Simulation summary

Ag₂HgSnTe₄ (silver mercury tin telluride) [I4̄2m], (110) face, Ag₂Te₂-terminated, with HgSnTe₂ beneath and, on the other side, HgSnTe₂-terminated, with Ag₂Te₂ beneath by r²SCAN+rVV10 → mean surface energy 0.44 J/m², mean tensile surface stress averaged over directions 0.6 N/m
SnNbS₂ (tin niobium sulfide) [P6₃/mmc], (0001) face, S-terminated, with Nb beneath and, on the other side, Sn-terminated, with S beneath by r2SCAN → mean surface energy 0.43 J/m², mean tensile surface stress averaged over directions -0.5 N/m
Mn-Fe compound MnFe₅ [Amm2], (001) face, Fe-terminated, with Fe and Mn beneath and, on the other side, Fe-terminated, with Fe, Fe and Mn beneath by r2SCAN → mean surface energy 2.40 J/m², mean tensile surface stress averaged over directions 1.0 N/m
Nb-Co-Ru-Zn compound NbCoRuZn [F4̄3m], (100) face, NbZn-terminated, with CoRu beneath and, on the other side, CoRu-terminated, with NbZn beneath by r2SCAN → mean surface energy 2.76 J/m², mean tensile surface stress averaged over directions 3.3 N/m